{"compound": "reaction Ru(EtCp)* + O* → Ru* + cyclo[C(CH2CH3)CHCH(O)CHCH]* on Ru(10-11)", "method": "harmonic transition-state theory on optB88-vdW//rev-vdW-DF2", "remark": "the same calculation in rev-vdW-DF2 missed its lab check on barriers; the path may rise further; only an estimate, as no saddle converged", "log10 of the forward rate constant in site⁻¹ s⁻¹ at 200 °C and unit coverages": -10.1, "log10 of the forward rate constant in site⁻¹ s⁻¹ at 300 °C and unit coverages": -6.4, "log10 of the forward rate constant in site⁻¹ s⁻¹ at 400 °C and unit coverages": -3.8, "log10 of the site-normalized backward rate constant in s⁻¹ at unit coverages, 300 °C": 4.8}
{"compound": "reaction Mo(CH2CHCH2)Cp(CO)2* + O* → Mo(CH2CHCH2)Cp(CO)* + CO2* on Mo(321)", "method": "harmonic transition-state theory on rev-vdW-DF2", "remark": "this method missed its lab check on barriers; the barrier may be far too high, as the path may not begin at the reactant's lowest pose; only an estimate, as no saddle converged", "log10 of the forward rate constant in site⁻¹ s⁻¹ at 200 °C and unit coverages": -27.3, "log10 of the forward rate constant in site⁻¹ s⁻¹ at 300 °C and unit coverages": -20.1, "log10 of the forward rate constant in site⁻¹ s⁻¹ at 400 °C and unit coverages": -15.0, "log10 of the site-normalized backward rate constant in s⁻¹ at unit coverages, 300 °C": -16.2}
{"compound": "reaction Al(C2H5)(EtCp)* → Al(EtCp)* + C2H5* on Al/Ir-terminated IrAl(110)", "method": "harmonic transition-state theory on RPBE//rev-vdW-DF2", "remark": "a much lower path may exist; no saddle was found on the path", "log₁₀ of the forward rate constant kf (s⁻¹) at 200 °C": 5.4, "log₁₀ of the forward rate constant kf (s⁻¹) at 300 °C": 7.0, "log₁₀ of the forward rate constant kf (s⁻¹) at 400 °C": 8.2, "log10 of the site-normalized backward rate constant in s⁻¹ at unit coverages, 300 °C": 2.8}
{"compound": "the reaction cyclo[CH2CH2CH2CHCHCH]* → chd* + H* on Rh(111)", "system": "chd: 1,3-cyclohexadiene", "method": "harmonic transition-state theory on r²SCAN+rVV10//rev-vdW-DF2", "remark": "the same calculation in rev-vdW-DF2 missed its lab check on barriers; the slab's lower magnetic state isn't used", "log₁₀ of the forward rate constant kf (s⁻¹) at 200 °C": 8.8, "log₁₀ of the forward rate constant kf (s⁻¹) at 300 °C": 9.5, "log₁₀ of the forward rate constant kf (s⁻¹) at 400 °C": 10.0, "log10 of the site-normalized backward rate constant in s⁻¹ at unit coverages, 300 °C": 6.3}
{"compound": "loss of one H atom from adsorbed SiHCl2 to the Si/Ti-terminated Ti5Si3(0001) surface, leaving SiCl2* and H*", "method": "harmonic transition-state theory on r²SCAN+rVV10//rev-vdW-DF2", "remark": "the same calculation in rev-vdW-DF2 missed its lab check on barriers; run without spin, with rev-vdW-DF2's change with spin added; the program warned about an electronic state", "log₁₀ of the forward rate constant kf (s⁻¹) at 200 °C": 8.7, "log₁₀ of the forward rate constant kf (s⁻¹) at 300 °C": 9.5, "log₁₀ of the forward rate constant kf (s⁻¹) at 400 °C": 10.1, "log10 of the site-normalized backward rate constant in s⁻¹ at unit coverages, 300 °C": 1.1}
{"compound": "Ir(CF3C(O)CC(CF3)O)(CO)2* → Ir(CO)2* + CF3C(O)CC(CF3)O* on Ir(111)", "method": "harmonic transition-state theory on RPBE//rev-vdW-DF2", "remark": "the barrier may be far too high, as the path may not begin at the reactant's lowest pose", "log₁₀ of the forward rate constant kf (s⁻¹) at 200 °C": 9.5, "log₁₀ of the forward rate constant kf (s⁻¹) at 300 °C": 10.2, "log₁₀ of the forward rate constant kf (s⁻¹) at 400 °C": 10.7, "log10 of the site-normalized backward rate constant in s⁻¹ at unit coverages, 300 °C": 5.5}
{"compound": "loss of one Cl atom from adsorbed SiCl2 to the surface, forming SiCl* and Cl*, on Si-terminated MoSi2(112) in the tetragonal phase", "method": "harmonic transition-state theory on RPBE//rev-vdW-DF2", "log₁₀ of the forward rate constant kf (s⁻¹) at 200 °C": 9.2, "log₁₀ of the forward rate constant kf (s⁻¹) at 300 °C": 9.7, "log₁₀ of the forward rate constant kf (s⁻¹) at 400 °C": 10.2, "log10 of the reaction probability per incident gas molecule at 300 °C": 0.0}
{"compound": "loss of one Cl atom from adsorbed AlHCl to the Al/Sc-terminated Al3Sc(111) surface, leaving AlH* and Cl*", "method": "harmonic transition-state theory on rev-vdW-DF2", "remark": "this method missed its lab check on barriers", "log₁₀ of the forward rate constant kf (s⁻¹) at 200 °C": 9.8, "log₁₀ of the forward rate constant kf (s⁻¹) at 300 °C": 10.3, "log₁₀ of the forward rate constant kf (s⁻¹) at 400 °C": 10.7, "log10 of the site-normalized backward rate constant in s⁻¹ at unit coverages, 300 °C": 10.7}
{"compound": "surface reaction Ru(CH3C(CH2)CH3)Cl3(ads) → RuCl3(ads) + CH3C(CH2)CH3(ads) on Al-terminated RuAl(100)", "method": "harmonic transition-state theory on r²SCAN+rVV10//rev-vdW-DF2", "remark": "the same calculation in rev-vdW-DF2 missed its lab check on barriers; only an estimate, as no saddle converged", "log₁₀ of the forward rate constant kf (s⁻¹) at 200 °C": 1.3, "log₁₀ of the forward rate constant kf (s⁻¹) at 300 °C": 3.8, "log₁₀ of the forward rate constant kf (s⁻¹) at 400 °C": 5.5}
{"compound": "cyclo[CH(SiI)CHCHCHCH]* dissociation to cyclo[CH(Si)CHCHCHCH]* + I* over the Sc/Si-terminated (010) surface of ScSi (indexed with c < a < b)", "method": "harmonic transition-state theory on rev-vdW-DF2", "remark": "this method missed its lab check on barriers; the path may rise further; a lower path, on which other bonds change too, may exist; the barrier may be far too high, as the path may not begin at the reactant's lowest pose; only an estimate, as no saddle converged", "log₁₀ of the forward rate constant kf (s⁻¹) at 200 °C": 4.3, "log₁₀ of the forward rate constant kf (s⁻¹) at 300 °C": 5.6, "log₁₀ of the forward rate constant kf (s⁻¹) at 400 °C": 6.5}
{"compound": "Al(CH3CH(CH2)CH3)Cl* → Al(CH3CH(CH2)CH3)* + Cl* on Al-terminated Al3Ta(110)", "method": "harmonic transition-state theory on r²SCAN+rVV10//rev-vdW-DF2", "remark": "the same calculation in rev-vdW-DF2 missed its lab check on barriers; no saddle was found on the path", "log₁₀ of the forward rate constant kf (s⁻¹) at 200 °C": 7.7, "log₁₀ of the forward rate constant kf (s⁻¹) at 300 °C": 8.7, "log₁₀ of the forward rate constant kf (s⁻¹) at 400 °C": 9.5}
{"compound": "the reaction Ti(NH)Br2* → Ti(HBr)NBr* on N/Ti-terminated TiN(100)", "method": "harmonic transition-state theory on r²SCAN+rVV10//rev-vdW-DF2", "remark": "the same calculation in rev-vdW-DF2 missed its lab check on barriers", "log₁₀ of the forward rate constant kf (s⁻¹) at 200 °C": -19.2, "log₁₀ of the forward rate constant kf (s⁻¹) at 300 °C": -13.5, "log₁₀ of the forward rate constant kf (s⁻¹) at 400 °C": -9.5, "common logarithm of the rate constant of the back reaction in s⁻¹ at 300 °C": 11.7}
{"compound": "Ni(CO)4* → Ni(CO)3* + CO* on the Al/Ni-terminated NiAl(110) surface with 12.8 preadsorbed Al atoms/nm²", "system": "surface cell area 0.94 nm²", "method": "harmonic transition-state theory on optB88-vdW//rev-vdW-DF2", "remark": "the same calculation in rev-vdW-DF2 missed its lab check on clean surfaces' barriers; the surface itself rearranges; an adsorbed state may be short-lived; the saddle has no imaginary mode on a rigid slab; may be too fast, as any rise to the separated fragments isn't counted", "log₁₀ of the forward rate constant kf (s⁻¹) at 200 °C": 5.9, "log₁₀ of the forward rate constant kf (s⁻¹) at 300 °C": 6.8, "log₁₀ of the forward rate constant kf (s⁻¹) at 400 °C": 7.4}
{"compound": "CH2CCH* dissociation into CH2C* and CH* on the Al-terminated θ-CuAl2(001) surface", "method": "harmonic transition-state theory on rev-vdW-DF2", "remark": "this method missed its lab check on barriers", "log₁₀ of the forward rate constant kf (s⁻¹) at 200 °C": -4.8, "log₁₀ of the forward rate constant kf (s⁻¹) at 300 °C": -1.5, "log₁₀ of the forward rate constant kf (s⁻¹) at 400 °C": 0.8, "log10 of the site-normalized backward rate constant in s⁻¹ at unit coverages, 300 °C": -1.2}